Computed values

A Ba substitutional on Cs (Ba_Cs) in trigonal CsYMnBr6 (P312, #149) (1 in 6) was studied in HSE06, where its calculated widest gap in the density of states around EF equals 4.543 eV, its calculated ε(lowest unoccupied) − ε(highest occupied) equals 0.132 eV, its net spin magnetic moment per cell equals 31 μ_B and its maximum local spin moment equals 4.687 μ_B.

tetragonal Ta4AlRh11 (I4/mmm, #139) was studied in PBEsol, where its DOS near EF (about ±0.4 eV) equals 0.507 states/eV per atom.

Within r2SCAN, a sheet of HfTi2Te6 is found to have a workfunction of 4.96 eV.

A neutral B vacancy (V_B) (site 2 of 2) in orthorhombic GaB4P5 (Imm2, #44) (30-atom cell, from the pure elements) was studied in HSE06 (remark: doubtful: it includes the strain energy of another functional's geometry), where its defect formation energy equals 4.49 eV.